Computed values

Within DFT (r2SCAN), hexagonal YNi2In3 [P6/mmm, No. 191] is found to have a dNN(Ni–In) of 2.64 angstrom and a dNN(Y–Ni) of 3.30 angstrom.